Calculated properties

When the Pt$_3$In/CdSe (0001) interface is calculated with r2SCAN meta-GGA, the specific interface energy γ$_i$ is 0.86 J m⁻².

We ran r2SCAN meta-GGA on amorphous SiO$_2$/largely crystalline HfO$_2$ with a layer of B-Ti oxide containing 75% B and 25% Ti (remark: a learned potential made the glass) and found that its ΔV$_{th}$ is -0.088 V, its added thickness is 2.244 Å and its formation energy E$_f$ per cation (crystalline oxide reference) is 0.106 eV.

We ran r2SCAN+rVV10 on ZrSe$_3$ monolayer supported on ZrTe$_2$ and found that its unrelaxed work of separation W$_{sep}$ is 0.261 J m⁻², its interlayer distance is 3.568 Å, its work function Φ of the contact is 5.020 eV and its vacuum level shift on adding the 2D layer is -0.035 eV.

When Im-3m Nb(100) on R-3m BaTiF6(10-10) is calculated with r2SCAN+rVV10 with HSE06 band edges (remark: this method failed a lab check: a barrier's change between two metals on one substrate), the n-SBH is 0.53 eV and the p-SBH is 6.11 eV.

We ran a dielectric-dependent hybrid + SOC on the β-Al$_{0.25}$In$_{0.5}$Ga$_{1.25}$O$_3$/β-(In$_{0.125}$Ga$_{0.875}$)$_2$O$_3$ heterojunction on β-Ga$_2$O$_3$(010) and found that its conduction band offset of β-(In0.125Ga0.875)2O3 with respect to β-Al0.25In0.5Ga1.25O3 is 0.094 eV, its calculated band gap of β-Al$_{0.25}$In$_{0.5}$Ga$_{1.25}$O$_3$ is 4.582 eV and its calculated band gap of β-(In0.125Ga0.875)2O3 is 4.846 eV.

We ran r2SCAN+rVV10 with HSE06 band edges on the tetragonal CdSiAs$_2$ (110)/tetragonal AlGaAs$_2$ (100) [zincblende (110)] interface (remark: not checked against measurements) and found that its valence band offset of CdSiAs$_2$ with respect to AlGaAs$_2$ is 0.07 eV and its conduction band offset of CdSiAs$_2$ with respect to AlGaAs$_2$ is -0.23 eV.

We ran r2SCAN meta-GGA on a-Al$_2$O$_3$ covered by crystalline HfZrC$_2$, interfacial oxygen 7 nm⁻² (remark: a learned potential made the glass; this method failed its lab check) and found that its gate electrode EWF is 4.126 eV.

We ran r2SCAN with HSE06 band edges on Al3Ca on amorphous HfO2 (remark: a learned potential made the glass; doubtful) and found that its p-SBH is 4.643 eV.

When Fm-3m TiC(100) on Pmc21 ScAlN2(100) [wurtzite (11-20)] is calculated with r2SCAN+rVV10 (remark: this method failed a lab check: work of separation), the W$_{sep}$ is 1.79 J m⁻².

When the tetragonal Ba$_4$As$_2$O (001)/orthorhombic Sr$_2$GeSe$_4$ (010) interface is calculated with r2SCAN+rVV10 with HSE06 band edges, the valence band offset of Ba$_4$As$_2$O with respect to Sr$_2$GeSe$_4$ is 2.00 eV and the conduction band offset of Ba$_4$As$_2$O with respect to Sr$_2$GeSe$_4$ is 0.50 eV.

We ran r2SCAN+rVV10 on C2/m Lu2Si2O7(110) on Pnma MoO3(100) and found that its W$_{sep}$ is 0.42 J m⁻², its shortest film–substrate distance is 2.40 Å and its dipole-induced potential shift at the interface is 1.02 eV.

When the SiO$_2$ (101) (P4$_1$2$_1$2)/trigonal Tm$_2$O$_2$S (0001) interface is calculated with r2SCAN+rVV10 with HSE06 band edges (remark: 4f levels left out), the valence band offset of SiO$_2$ with respect to Tm$_2$O$_2$S is -3.09 eV and the conduction band offset of SiO$_2$ with respect to Tm$_2$O$_2$S is 0.34 eV.